{"compound": "a Ga dangling bond (backed by two As and one O) with added SH near the interface of Al2O3 on cation-terminated In0.5Ga0.5As(001)", "system": "0.3 Å into the In0.5Ga0.5As from interface 2, the lower cation-terminated (001) face of In0.5Ga0.5As against Al2O3", "method": "HSE06", "remark": "one site in one model; the passivant also bonds to other atoms; this method missed its lab check", "isotropic hyperfine coupling constant A_iso of the 115In nucleus with the most spin density, charge state -1 [MHz]": 6659.6}